With r²SCAN+rVV10 on r²SCAN geometries, we obtain for an Ni atom inserted into amorphous Zr2Al2O7 (total charge +3, EF halfway between the band edges, sample mean over cells with the metal at each cell's lowest-energy site) (remark: not checked against measurements; a learned potential made the glass) an E_sol vs. bulk Ni of 2.28 eV and a solution energy relative to a free Ni atom of -2.56 eV.
With PBE0-D3(BJ) on r²SCAN+rVV10 geometries, we obtain for one CO2 molecule in amorphous GeSe2 (at one cell's lowest site, centred 3.15 Å from the nearest atom of the undisturbed glass, closest contact C to Se 3.34 Å) (remark: not checked against measurements; a learned potential made the glass) a ΔE_sol (free gas → dissolved state, negative if exothermic) of -0.35 eV.
Calculations on an interstitial Sb atom (Sb_i) in NiSi2 (nickel disilicide) in Fm-3m with DFT (r2SCAN) (remark: not checked against measurements; it pushes an atom of Si off its site) yield an E_sol(Sb) vs. bulk Sb of 6.48 eV.
With optB86b-vdW on r²SCAN geometries, we obtain for Y at the Pt position (Y_Pt) in PtAl2 (platinum dialuminide) in Fm-3m (remark: not checked against measurements) a solution energy of Y relative to bulk Y and bulk Pt of 3.31 eV.
With PBEsol on r²SCAN geometries, we obtain for Pt on Si's site in Ni2Si in Pnma (rich limits set by the pure elements or spontaneous vacancies, ignoring other compounds) (remark: not checked against measurements) a defect formation energy of dissolved Pt, Ni-rich chemical potentials, bulk Pt reference of 0.21 eV and a defect formation energy of dissolved Pt, Si-rich chemical potentials, bulk Pt reference of 2.09 eV.
With RPBE on r²SCAN geometries, we obtain for Mn at the Nb position (Mn_Nb) in NbN (niobium(III) nitride) in P-6m2 (chemical-potential range limited by precipitation of the pure elements or by vacancies forming spontaneously, without other compounds as competing phases) (remark: not checked against measurements) a defect formation energy of dissolved Mn, Nb-rich chemical potentials, bulk Mn reference of 2.07 eV and a defect formation energy of dissolved Mn, N-rich chemical potentials, bulk Mn reference of 0.16 eV.
Calculations on Zr at the Al position (Zr_Al) in RuAl (ruthenium monoaluminide) in Pm-3m (chemical-potential range limited by precipitation of the pure elements or by vacancies forming spontaneously, without other compounds as competing phases) with DFT (r2SCAN) (remark: not checked against measurements) yield a defect formation energy of dissolved Zr, Ru-rich chemical potentials, bulk Zr reference of -1.43 eV and a defect formation energy of dissolved Zr, Al-rich chemical potentials, bulk Zr reference of -0.01 eV.
With DFT (r2SCAN), we obtain for La at the Ta position (La_Ta) in Ta4N5 in I4/m (remark: not checked against measurements) a solution energy of La relative to bulk La and bulk Ta of 2.47 eV.
With DFT (r2SCAN), we obtain for Pt at the Al position (Pt_Al) in Mo3Al in Pm-3n (chemical-potential range limited by precipitation of the pure elements or by vacancies forming spontaneously, without other compounds as competing phases) (remark: not checked against measurements) a defect formation energy of dissolved Pt, Mo-rich chemical potentials, bulk Pt reference of -0.31 eV and a defect formation energy of dissolved Pt, Al-rich chemical potentials, bulk Pt reference of 0.71 eV.
With optB86b-vdW on r²SCAN geometries, we obtain for In on Mo's site in MoC in P-6m2 (rich limits set by the pure elements or spontaneous vacancies, ignoring other compounds) (remark: not checked against measurements) a defect formation energy of dissolved In, Mo-rich chemical potentials, bulk In reference of 5.23 eV and a defect formation energy of dissolved In, C-rich chemical potentials, bulk In reference of 4.78 eV.
With RPBE on r²SCAN geometries, we obtain for interstitial Fe in TiSi in Pnma (remark: not checked against measurements) an E_sol(Fe) vs. bulk Fe of 2.05 eV.
Calculations on Ge at the N position (Ge_N) in TaN (tantalum(III) nitride) in P-6m2 (chemical-potential range limited by precipitation of the pure elements or by vacancies forming spontaneously, without other compounds as competing phases) with DFT (r2SCAN) (remark: not checked against measurements; may not be converged with the cell's size) yield a defect formation energy of dissolved Ge, Ta-rich chemical potentials, bulk Ge reference of 4.44 eV and a defect formation energy of dissolved Ge, N-rich chemical potentials, bulk Ge reference of 7.09 eV.
Calculations on K on Ir's site in IrAl in Pm-3m with RPBE on r²SCAN geometries (remark: not checked against measurements) yield a solution energy of K relative to bulk K and bulk Ir of 6.40 eV.
With PBEsol on r²SCAN geometries, we obtain for an W atom inserted into amorphous Si4O5N2 (total charge +3, EF halfway between the band edges, sample mean over cells with the metal at each cell's lowest-energy site) (remark: not checked against measurements; a learned potential made the glass) an E_sol vs. bulk W of 8.39 eV and a solution energy relative to a free W atom of -0.76 eV.
With DFT (r2SCAN), we obtain for Zn on B's site in TaB2 in P6/mmm (remark: not checked against measurements; the ideal crystal is unstable in this method) a solution energy of Zn relative to bulk Zn and bulk B of 2.65 eV.
With PBEsol on r²SCAN geometries, we obtain for Pd on W's site in W2N in I41/amd (remark: not checked against measurements; the host's order may not be its lowest) a solution energy of Pd relative to bulk Pd and bulk W of 0.47 eV.